* trigonal ordered In0.5Ga0.5Se0.5Te0.5 (P3m1, No. 156), substitutional As impurity at the Te site (AsTe) (site 2 of 4), 25% As: r2SCAN+D3(BJ) (remark: doubtful) net spin magnetisation per cell 0.144 μ_B, maximum site-projected spin moment 0.035 μ_B
* LaBi2FeO6 (R3), neutral Fe-on-Bi antisite (site 1 of 2), 30-atom cell: PBE net spin magnetisation per cell 20 μ_B, maximum site-projected spin moment 4.143 μ_B
* Li2ZrTeO6 (R3), neutral Zr vacancy, 40-atom cell: PBEsol net spin magnetisation per cell 4 μ_B, maximum site-projected spin moment 0.523 μ_B
* monoclinic scandium tantalate (C2/c, No. 15), neutral vacancy on the Ta sublattice (VTa), 24-atom cell: PBE net spin magnetisation per cell 5 μ_B, maximum site-projected spin moment 0.953 μ_B
* Mg2CdO3 (P-3m1), P substituting for O (next to 3 Cd and 3 Mg), 1 in 12: r2SCAN (remark: doubtful) net spin magnetisation per cell 0.375 μ_B, maximum site-projected spin moment 0.116 μ_B
* tetragonal bismuth oxyselenide (I4/mmm, No. 139), neutral vacancy on the Bi sublattice (VBi), 25-atom cell: WC (remark: doubtful: the moment doesn't fit the electron count, so bands are partly filled on this k-mesh) net spin magnetisation per cell 1.244 μ_B, maximum site-projected spin moment 0.184 μ_B
* trigonal ordered In0.25Al0.75N (P3m1, No. 156), neutral vacancy on the Al sublattice (VAl) (site 2 of 3), 32-atom cell: r2SCAN net spin magnetisation per cell 3 μ_B, maximum site-projected spin moment 0.535 μ_B
* trigonal ordered MoS0.5Se1.5 (P3m1, No. 156), neutral S on the Mo site (SMo) (next to 3 S and 3 Se), 24-atom cell: LDA (remark: doubtful: the moment doesn't fit the electron count, so bands are partly filled on this k-mesh) net spin magnetisation per cell 0.653 μ_B, maximum site-projected spin moment 0.112 μ_B